Computed values

We ran RPBE on the (001) surface of ScTiCo2Si2 (space group P21/m) (remark: on (001), next to Co, Sc and Si) and found that its RPBE energy barrier for N2 dissociation from the molecularly adsorbed state is 0.91 eV, its RPBE transition-state energy for N2 dissociation is 0.02 eV and its RPBE dissociative adsorption energy of N2 (adjacent fragments) is -0.24 eV.
When FeSiAsP (space group Pnma) is calculated with r2SCAN, the rigidity modulus is 120 GPa and the tensile modulus is 281 GPa.
We ran r2SCAN on Y2Zr3Ta2C6 (space group R-3m) and found that its net spin moment is 0.0 μ_B/atom.
We ran r2SCAN on the (221) surface of SrLaGa3O7 (space group Cmm2) and found that its surface energy γ is 1.1 J m⁻².
We ran HSE06 on La2O3 (space group R-3c) and found that its theoretical E_g (direct) is 5.48 eV and its theoretical E_g^SOC is 5.15 eV. Experimentally, La2O3 (C-form, Ia-3) has an optical gap of 5.6 eV (film, onset of strong absorption, UV absorption edge). Experimentally, La2O3 (P-3m1) has a band gap of 6.0 eV (indirect, approximate).
When VO2F·H2O (space group Pc) is calculated with r2SCAN+D4, the net spin moment is 0.0 μ_B/atom.
When TaPt6Cu2 (space group P-31m) is calculated with r2SCAN, the theoretical band gap is 0.0 eV.
When 4H-GaN (space group P63mc) is calculated with r2SCAN, the ρ is 6.11 g/cm³, the energy above the lowest-energy combination of other phases is -642 meV atom⁻¹ and the atomisation energy per atom is 4.46 eV atom⁻¹. As measured, GaN (wurtzite, P63mc) has a density of 6.095 g/cm³ (300 K) and a cohesive energy of 4.48 eV per atom.